Calculated properties

B3LYP gives In3Ga5P4As4 in No. 8 (remark: doubtful: it includes the strain energy of another functional's geometry) an energy of mixing ΔE_mix (reference states: In2PAs and Ga2PAs, both in space group Pmc21) of 26.02 meV/atom.